melt-quenched amorphous InGaZnO4 (quench rate 3 K/ps), O atom (neighbours Zn at 1.95 Å (which has 3 O), Zn at 1.95 Å (4 O), Zn at 2.09 Å (5 O), In at 2.10 Å (5 O); 2.7 Å from the defect) at an O vacancy holding two H (charge 0; as two H on metals; the missing O was bonded to 1 In, 1 Ga and 1 Zn; nearest metals Zn at 2.1 Å, In at 2.1 Å, Zn at 2.7 Å, Ga at 3.0 Å and Ga at 3.1 Å) by LAK ΔSCF on r²SCAN geometries (remark: not checked against measurements; a learned potential made the glass) → O 1s XPS binding energy shift vs. the mean over O atoms in the defect-free film -0.62 eV